1. 3C-carborundum, carbon-site calcium, charge state +3, 1 unpaired electron, off-center Ca, free-carrier scattering neglected: r²SCAN + T-matrix and Boltzmann transport (remark: this method missed its lab check on dopants that give free carriers; the defect's scattering is probably a little low; leaves out scattering by the defect's spin or reorientation; may not be converged in the phonon mesh; rough, as it's largely extrapolated to long waves) phononic thermal conductivity at room temperature with 1 × 10²¹ defects per cubic centimetre 69.0 W/(m K)